O vacancy with added H near the interface of SiO2 on 4H-SiC(11-20), at a depth of 0.6 Å in amorphous SiO2 from interface 1 by DFT-HSE06 (remark: one site in one model; the passivant doesn't stay bonded at the defect) => net spin moment, q = 0 1 μB, shortest bond length of the H atom, to O, charge state 0 0.965 Å, partial charge of the hydrogen atom from intrinsic atomic orbitals, charge state 0 0.40 e, largest atomic Hirshfeld spin population, on C, charge state 0 0.56 μB
O_i point defect near the interface of a-Al2O3 on a-InGaZnO4, z = 2.3 Å into a-InGaZnO4 (z = 0 at interface 1), nearest bonded atoms 2 O at q = +2, 2 Ga and 1 Zn at q = -2 by DFT-HSE06 (remark: one site in one model; the defect moves or rebonds away from this site) => net spin moment, q = 0 0.00 μB, shortest bond length of the O atom, to Ga, charge state 0 1.846 Å, partial charge of the oxygen atom from intrinsic atomic orbitals, charge state 0 -0.93 e
Ni adatom on a freestanding h-BN monolayer by DFT-HSE06 (remark: such sites, shapes and spins missed their lab check) => overall spin moment when the charge is +1 1 μB, distance from Ni to the nearest N atom, charge state q = +1 2.12 Å, atomic charge of Ni by Bader partitioning, total charge +1 0.73 e, overall spin moment when the charge is 0 2 μB, distance from Ni to the nearest N atom, charge state q = 0 2.28 Å, atomic charge of Ni by Bader partitioning, total charge 0 0.02 e
W-substitutional Bi in freestanding ML 2H-WSe2 by DFT-HSE06 (remark: may be a broken-symmetry spin state; such sites, shapes and spins missed their lab check) => overall spin moment when the charge is -1 0.0 μB
oxygen vacancy near the a-HfO2/a-In2O3 interface, site in the amorphous In2O3 film, 2.6 Å off interface 2, CN = 4 (In) by DFT-HSE06 (remark: one site in one model) => net spin moment, q = +2 0.00 μB, nearest In–In spacing across the vacancy for q = +2 3.52 Å
oxygen vacancy near the a-HfO2/a-InGa3Zn2O8 interface, 1.7 Å deep in the a-InGa3Zn2O8 layer measured from interface 2, bonded to 2 Ga, 1 In and 1 Zn by DFT-HSE06 (remark: one site in one model) => net spin moment, q = 0 0.00 μB, nearest Ga–Ga spacing across the vacancy for q = 0 2.43 Å
V_N near the interface of coherently strained Al0.25Ga0.75N on GaN(0001), 1.0 Å into Al0.25Ga0.75N from interface 1, Ga-face GaN (0001) / Al0.25Ga0.75N, 4-fold Ga coordination by DFT-HSE06 (remark: one site in one model) => net spin moment, q = +2 1 μB, nearest Ga–Ga spacing across the vacancy for q = +2 3.51 Å, largest atomic Hirshfeld spin population, on Ga, charge state +2 0.14 μB
regular Sn-Al bond with added H near the interface of amorphous Al2O3 on SnO(001), located in SnO, interface 1 at a distance of 0.7 Å by HSE06+D3(BJ) (remark: one site in one model; the passivant doesn't stay bonded at the defect; the defect moves or rebonds away from this site) => net spin moment, q = +1 0.00 μB, shortest bond length of the H atom, to O, charge state +1 0.977 Å, partial charge of the hydrogen atom from intrinsic atomic orbitals, charge state +1 0.39 e
single F atom on freestanding pristine 1L h-BN, permeation TS by r2SCAN+rVV10 (remark: bonds of the sheet break open) => net spin moment 1 μB
interstitial Co inside the layer in free-standing monolayer 2H-WS2 by DFT-HSE06 (remark: the same atoms are lower as another defect; such sites, shapes and spins missed their lab check) => overall spin moment when the charge is +2 1 μB, distance from Co to the nearest W atom, charge state q = +2 2.21 Å, atomic charge of Co by Bader partitioning, total charge +2 0.25 e, overall spin moment when the charge is +1 2 μB, distance from Co to the nearest S atom, charge state q = +1 2.08 Å, atomic charge of Co by Bader partitioning, total charge +1 0.50 e
H_i point defect near the interface of a-HfO2 on a-InGaZn4O7, z = 0.7 Å into a-HfO2 (z = 0 at interface 2), nearest bonded atoms 1 O at q = +1, 1 In and 1 Zn at q = -1 by DFT-HSE06 (remark: one site in one model; its depth differs with its charge) => net spin moment, q = -1 0.00 μB, shortest bond length of the H atom, to Zn, charge state -1 1.721 Å, partial charge of the hydrogen atom from intrinsic atomic orbitals, charge state -1 -0.38 e
single Cu atom on freestanding pristine monolayer 1T-SnS2, where the adatom comes to rest by r2SCAN+rVV10 => net magnetic moment (spin) 1 μB
interstitial H near the interface of Si3N4 on the polar faces of GaN, 2.5 Å into the amorphous Si3N4 from interface 2, the N face, (000-1), of GaN against Si3N4, bonded to 1 N at charge +1, bonded to 1 Si at charge -1 by DFT-HSE06 (remark: one site in one model; its depth differs with its charge) => net spin moment, q = -1 0.00 μB, shortest bond length of the H atom, to Si, charge state -1 1.476 Å, partial charge of the hydrogen atom from intrinsic atomic orbitals, charge state -1 -0.17 e
O vacancy near the interface of SiO2 on polar GaN surfaces, SiO2/GaN interface #1 (Ga-polar, (0001)), 2.5 Å on the amorphous SiO2 side, bonded to 2 Si by DFT-HSE06 (remark: one site in one model; the defect moves or rebonds away from this site; a charge may be bound only by the small cell) => net spin moment, q = +2 0.00 μB, nearest Si–Si spacing across the vacancy for q = +2 4.31 Å
an O vacancy near the interface of amorphous HfO2 on amorphous In3GaZn2O8, 3.4 Å into the amorphous HfO2 from interface 1, at a site bonded to 3 Hf by DFT-HSE06 (remark: one site in one model) => net spin moment, q = +1 1 μB, nearest Hf–Hf spacing across the vacancy for q = +1 3.25 Å, largest atomic Hirshfeld spin population, on Hf, charge state +1 0.30 μB
interstitial H near the interface of amorphous HfO2 on amorphous SiO2, 3.8 Å into the amorphous HfO2 from interface 1, bonded to 1 O at charge +1, bonded to 3 Hf at charge -1 by DFT-HSE06 (remark: one site in one model) => net spin moment, q = -1 0.00 μB, shortest bond length of the H atom, to Hf, charge state -1 1.932 Å, partial charge of the hydrogen atom from intrinsic atomic orbitals, charge state -1 -0.25 e
O vacancy with added F near the interface of amorphous Al2O3 on β-Ga2O3(-201), 1.1 Å into the β-Ga2O3 from interface 1 by DFT-HSE06 (remark: one site in one model) => net spin moment, q = +1 0.00 μB, shortest bond length of the F atom, to Ga, charge state +1 1.949 Å, partial charge of the fluorine atom from intrinsic atomic orbitals, charge state +1 -0.42 e
a-SiOₓ, x = 1.5, with a single Mo interstitial, q = 0, average of the lowest-energy sites of the cells by DFT-r2SCAN (remark: the glass is a bond-switching model) => net magnetic moment (spin) 0 μB
substitutional Re on the Mo site next to S vacancy in freestanding 2H-MoS2 monolayer by DFT-HSE06 (remark: the spin is unsure; such sites, shapes and spins missed their lab check) => overall spin moment when the charge is -1 2 μB
single Cu interstitial in silicon-rich amorphous SiN:H with 13% H content, total charge 0, sample mean over the set of cells by DFT-r2SCAN (remark: the glass is a bond-switching model) => M_tot (migration transition state) 1 μB, Cu nearest-neighbor distance at the top of the migration barrier 2.03 Å, transition-state strain energy of the glass matrix for migration 0.32 eV
SiO2 on (001)-oriented Si (structure model 3), Si dangling bond (backed by three Si, a model of the Pb1 centre) with added H near the interface, depth in Si = 1.1 Å, relative to interface 1 by DFT-HSE06 (remark: one site in one model) => net spin moment, q = 0 0.00 μB
one Ar atom on free-standing graphene with a single C vacancy, in its physisorption well by rev-vdW-DF2 on r2SCAN+rVV10 geometries => net spin moment 1.87 μB
Al interstitial in a-MgAl2O4, q = 0, average of the lowest-energy sites of the cells by DFT-r2SCAN (remark: a learned potential made the glass; an electronic state is unsure) => net magnetic moment (spin) 1 μB
an O vacancy with added 2 H near the interface of amorphous HfO2 on amorphous InGaZnO4, 0.0 Å into the amorphous HfO2 from interface 1 by DFT-HSE06 (remark: one site in one model; the passivant doesn't stay bonded at the defect) => net spin moment, q = +2 0.00 μB
O vacancy near the interface of amorphous HfO2 on single-layer WS2, site in the amorphous HfO2 film, 6.1 Å off interface 1, CN = 3 (Hf) by HSE06+D3(BJ) (remark: one site in one model) => net spin moment, q = +1 1 μB, nearest Hf–Hf spacing across the vacancy for q = +1 3.74 Å, largest atomic Hirshfeld spin population, on Hf, charge state +1 0.34 μB
Si dangling bond (backed by two Si and one O) with added H near the interface of HfO2/nitrided SiO2 on Si(001), depth 0.4 Å in the Si, upper (001) face against SiO2, interface 1 by DFT-HSE06 (remark: one site in one model) => net spin moment, q = 0 0.00 μB
Si dangling bond (backed by one Ge, one O and one Si) with Sb in place of the Si near the interface of HfO2/SiO2 on Si0.75Ge0.25(001) strained to Si, depth 0.6 Å in Si0.75Ge0.25 from interface 1, upper Si0.75Ge0.25(001)/SiO2 interface by DFT-HSE06 (remark: one site in one model) => net spin moment, q = -1 1 μB, shortest bond length of the Sb atom, to Si, charge state -1 2.548 Å, partial charge of the antimony atom from intrinsic atomic orbitals, charge state -1 0.18 e, largest atomic Hirshfeld spin population, on Sb, charge state -1 0.60 μB
Br on Se's site in free-standing monolayer GaSe by DFT-HSE06 (remark: such sites, shapes and spins missed their lab check) => overall spin moment when the charge is -1 0.0 μB, distance from Br to the nearest Ga atom, charge state q = -1 2.42 Å, atomic charge of Br by Bader partitioning, total charge -1 -0.58 e
Al on In's site with added H near the interface of amorphous Al2O3 on amorphous In3GaZn2O8, 6.6 Å into the amorphous In3GaZn2O8 from interface 1 by DFT-HSE06 (remark: one site in one model) => net spin moment, q = +3 0.00 μB
N_S defect in a free-standing 1T-PtS2 monolayer by DFT-HSE06 (remark: such sites, shapes and spins missed their lab check) => overall spin moment when the charge is +1 0.0 μB, distance from N to the nearest Pt atom, charge state q = +1 2.02 Å, atomic charge of N by Bader partitioning, total charge +1 -0.61 e, overall spin moment when the charge is 0 1 μB, distance from N to the nearest Pt atom, charge state q = 0 2.07 Å, atomic charge of N by Bader partitioning, total charge 0 -0.67 e
oxygen vacancy near the Al2O3/GaN(0001) interface, Al2O3/GaN interface #1 (Ga-polar, (0001)), 3.6 Å on the amorphous Al2O3 side, bonded to 3 Al by DFT-HSE06 (remark: one site in one model) => net spin moment, q = +2 0.00 μB, nearest Al–Al spacing across the vacancy for q = +2 3.50 Å
Mo-substitutional Y in freestanding ML 2H-MoSe2 by DFT-HSE06 (remark: the spin is unsure; such sites, shapes and spins missed their lab check) => overall spin moment when the charge is +1 2 μB, overall spin moment when the charge is 0 3 μB